Calculations on an In atom (bonded to 6 O; 3.25 Å from the defect) at an O vacancy (charge +2; the missing O was bonded to 3 Ga; nearest metals Ga at 1.7 Å, Ga at 2.1 Å, Ga at 2.7 Å, Ga at 2.7 Å and In at 3.3 Å) in melt-quenched amorphous InGaZnO4 (quench rate 3 K/ps) with LAK on r²SCAN geometries (remark: such values missed their lab check, which had only other elements; a learned potential made the glass; includes a lasting rearrangement of the glass) yield a C_Q(¹¹⁵In) of -136 MHz.